Computed values

| Formula | Symmetry | Functional | Remark | Formation enthalpy [eV atom⁻¹] |
|---|---|---|---|---|
| lead zirconate titanate 50/50 | Pmm2 | DFT (PBE) | - | -2.41 |
| Co1 Cu1 Ni1 | P3m1 | DFT (PBEsol) | - | 0.06 |
| V3NbO10 | Amm2 | SCAN | doubtful: it includes the strain energy of another functional's geometry | -2.56 |
| Au2 Ge1 K2 Se4 | Fddd | DFT-LDA | doubtful: it includes the strain energy of another functional's geometry | -0.53 |